Compound, Symmetry, Case, Functional, Remark, Result
LaFeSn3(100), I4mm, 7.0 Å slab, HSE06, doubtful: it includes the strain energy of another functional's geometry, surface energy 0.13 J/m²
Pb2CdSn2S5, R-3m, -, PBEsol, -, lowest optical phonon at the zone centre (negative if imaginary) 38.54 cm⁻¹
Y2Au3Al4Sn, C222, "gallium substitutional on aluminum (Ga_Al) (site 1 of 3), 1 out of 12", HSE06, -, density of states within about 0.4 eV of the Fermi level 0.255 states/eV per atom
C54 RuAl2(010), -, 10.0 Å slab, LDA, -, work function 4.96 eV
ZnGaSnSb3, Imm2, "neutral antisite tin on the gallium sublattice (Sn_Ga), 30 atoms per supercell", MS-B86bl, doubtful, density of states within about 0.4 eV of the Fermi level 0.157 states/eV per atom
FePt4Pd, P4/mmm, -, PBEsol, -, density of states within about 0.2 eV of the Fermi level 1.314 states/eV per atom; spin polarisation near the Fermi level 5.05 %; largest spin moment on one atom 2.949 μB
ScNiSn, Pnma, -, HSE06, -, calculated band gap 0.00 eV
Ta2O5, Cmmm, "iridium substitutional on tantalum (Ir_Ta), 1 out of 8", B3PW91, -, calculated gap between filled and empty levels 1.802 eV; net spin moment of the cell 1.995 μB
hR24-WB3(10-10), R-3m, 6.0 Å slab, r2SCAN+SOC, -, work function 5.39 eV
CaMn2Bi2, P21/m, -, r2SCAN, not the ground state, magnetic moment 1.52 μB per atom
YCu3Ga2, P63/mmc, "(10-10) surface, 7.1 Å film", r2SCAN, -, mean distance to the nearest neighbour 2.497 Å; distance between the film's outermost nuclei 6.192 Å; shortest distance between two atoms 2.317 Å
Zn6S5Se(100), C2, 5.7 Å slab, HSE06, -, ionization energy 6.52 eV
PtAu4Ag, Cmmm, "neutral antisite gold on the silver sublattice (Au_Ag), 36 atoms per supercell", HSE06, -, density of states within about 0.4 eV of the Fermi level 0.232 states/eV per atom
LuAuAl, P31m, "neutral Lu vacancy, 27-atom cell, from the pure elements", PBEsol, -, formation energy 3.29 eV
Hf3V2Se9Te, P3m1, -, HSE06+D3(BJ), -, largest spin moment on one atom 1.838 μB
Hf5MoFe4, P4/mmm, -, r2SCAN+rVV10, doubtful: it includes the strain energy of another functional's geometry, formation energy -0.09 eV per atom
Ni3AuInBi, P3m1, -, SevenNet-0 (machine-learned potential), -, lowest optical phonon at the zone centre (negative if imaginary) 35.47 cm⁻¹
Rb2CdF2Cl2(100), I4/mmm, 4.6 Å slab, r2SCAN, -, electron affinity 1.92 eV
TiNbSi4, C2/m, "tungsten substitutional on niobium (W_Nb), dopant: W, 25%", r2SCAN, -, lattice constant a 13.82 Å; lattice constant b 3.515 Å; lattice constant c 7.150 Å; mean distance from the doped site to its 10 nearest neighbours 2.672 Å; change in volume per atom -0.702 %
Sc2Ta3C4, C2/m, -, MACE-MPA-0 (machine-learned potential), -, lowest optical phonon at the zone centre (negative if imaginary) 111.9 cm⁻¹
ZrRhAs, F-43m, "(110) surface, 8.5 Å film", PET-OMat-S (machine-learned potential), -, surface energy 1.56 J/m²
BaPdIn(10-10), P-62m, 6.7 Å slab, HISS, -, work function 2.21 eV
CrB4(001), Pnnm, 7.1 Å slab, LDA, doubtful: it includes the strain energy of another functional's geometry, surface energy 3.63 J/m²
HfCu2, I4/mmm, "(110) surface, 6.9 Å film", r2SCAN, -, density of states within about 0.2 eV of the Fermi level 0.461 states/eV per atom